Simulation summary

## triclinic Au1 O3 Se1 (001) surface (space group P1̄), terminated by a half-occupied layer of Au over O, from the bulk band edges
r2SCAN+rVV10 results
EA: 5.5 eV

## tetragonal In1 Pt2 Y2 (110) surface (space group P4/mbm), terminated by 2 In over Y and, on the other side, terminated by Y over Pt
r²SCAN results
average surface energy of the two slab faces: 1.37 J m-2
average isotropic surface stress (positive = tensile): 1.0 N/m

## rhombohedral Al4 Au1 Ge2 Sc1 (101̄1) surface (space group R3̄m), terminated by Sc over Al and, on the other side, terminated by Al over Ge
r²SCAN results
average surface energy of the two slab faces: 1.13 J m-2
average isotropic surface stress (positive = tensile): 0.9 N/m

## Ni₀.₇₅Zn₀.₂₅O (space group Fm3̄m), disordered solid solution
r2SCAN+U results
formation enthalpy: -1.3 eV atom⁻¹

## tetragonal Ge3 La1 Rh1 (101) surface (space group I4mm), terminated by La over Ge and, on the other side, terminated by Ge over Ge and Rh
r²SCAN results
average surface energy of the two slab faces: 1.21 J m-2
average isotropic surface stress (positive = tensile): 1.5 N/m

## tetragonal Ag2 Mg1 Si1 Te4 (space group I4̄2m), silver-on-magnesium antisite defect (AgMg), under the most favorable growth conditions for the defect
r2SCAN+rVV10 with HSE06 band edges results
charge-state 0 formation energy (EF at the VB maximum): 0.43 eV
charge-state -1 formation energy (EF at the VB maximum): 0.57 eV

## monoclinic C₂₀H₁₂CuN₂O₄ (space group C2/c)
r2SCAN+rVV10 results
M_tot (monolayer): 1 μB per formula unit
layer thickness between outermost atomic planes: 10.21 Å
bulk layer spacing d: 5.69 Å
shortest interlayer contact distance d_min: 2.11 Å

## Ta₀.₂₃₃Ni₀.₇₆₇B (space group Cmcm), disordered solid solution
r²SCAN results
remark: The cell didn't keep the structure that is given, since its atoms moved up to 1.1 Å from their sites, so its values are those of a distorted form
ΔH_mix: 117.2 meV per atom
mixing enthalpy interaction parameter: 1.310 eV per shared site
density: 9.15 g cm⁻³
relative volume deviation from Vegard's law: 3.3 %

## tetragonal Ba1 Nd2 O5 Pt1 (100) surface (space group P4/mbm), terminated by Nd over 2 O, from the bulk band edges
HSE06 results
remark: 4f levels left out
EA: 0.3 eV

## tetragonal Nb4 Ni1 P1 (001) surface (space group P4/mcc), terminated by 4 Nb over NiP
r²SCAN results
vacuum work function: 4.2 eV

## Al2O3 (space group C2/m), W migration by the interstitial mechanism, θ-phase, charge +2, unpaired electrons: 2
HSE06 results
migration energy along [0 1 0]: 1.16 eV

## double perovskite La₂ZnRhO₆ (010) surface, terminated by 2 O over La
r²SCAN results
average surface stress (fxx + fyy)/2 (positive in tension): 0.4 N/m

## Al0.75Zr0.25B2 (space group P6/mmm), random alloy
r²SCAN results
ΔH_mix: 69.5 meV per atom
mixing enthalpy interaction parameter: 1.112 eV per shared site
density: 3.96 g cm⁻³
relative volume deviation from Vegard's law: 1.6 %

## monoclinic As3 Ge1 In1 Zn1 (space group Cm), zinc vacancy defect (VZn)
r2SCAN+rVV10 with HSE06 band edges results
remark: further charges may be stable
E(2-/-) - E_VBM: 0.09 eV
E_CBM - E(2-/-): 0.21 eV

## tetragonal Ho2 O2 Sb1 (001) surface (space group I4/mmm), terminated by a half-occupied layer of Sb over Ho
r²SCAN results
vacuum work function: 5.6 eV

## trigonal Cd2 Se1 Te1 (101̄2) surface (space group P3m1), terminated by a half-occupied layer of Cd over Se, from the bulk band edges
HSE06 results
ionization potential (IP): 6.0 eV